Calculated properties

Crystal, Space group, Functional, Bulk elastic modulus [GPa]
Cd2ZnS3, No. 44, DFT (r2SCAN), 66
Nb3Ga2, No. 127, DFT (r2SCAN), 179
CsCl-type TiBe, -, DFT (r2SCAN), 130
thortveitite-type Mg2As2O7, C2/m, DFT (r2SCAN), 116
Bi4SeS2, R-3m, r²SCAN+rVV10, 39
CuAu-type InGaAs2, -, r²SCAN+rVV10, 66
Ca2Ti3O8, C2/m, DFT (r2SCAN), 141
Ba10Gd4YCu15O35, No. 47, DFT (r2SCAN), 127
AgNi3O2F6, No. 10, r²SCAN+U, 83
orthorhombic Sr2ScGaO5, -, DFT (r2SCAN), 123
Cs2B6H6, No. 225, DFT (r2SCAN), 14
Mg2ZnO3, No. 164, DFT (r2SCAN), 175
PtIn, No. 12, DFT (r2SCAN), 146
MgMnAl, No. 74, DFT (r2SCAN), 70
WFe2, No. 139, DFT (r2SCAN), 232
Ti3Se, No. 63, DFT (r2SCAN), 136